amorphous HfO2 with 6.7 OH per nm², reaction [C2H3O2]* + HfCpCl3 → Cl* + [C2H3O2]Hf(C5H5)Cl2* (HfCpCl3 = trichloro(cyclopentadienyl)hafnium) at a full inhibitor layer of acetic acid (bound by AcOH + OH* → C2H3O2* + H2O; 6.7 per nm²), less one molecule per cell,, 1.19 nm² cell by r2SCAN+rVV10 (remark: an unconfirmed saddle; one patch of a glass that a learned potential made; other bonds change too) -> min of the two reacting Hf-O distances at the TS 2.20 angstrom, reacting Hf-O distance at the transition state (longer of two) 2.88 angstrom, min of the two reacting Cl-Hf distances at the TS 2.57 angstrom, reacting Cl-Hf distance at the transition state (longer of two) 3.09 angstrom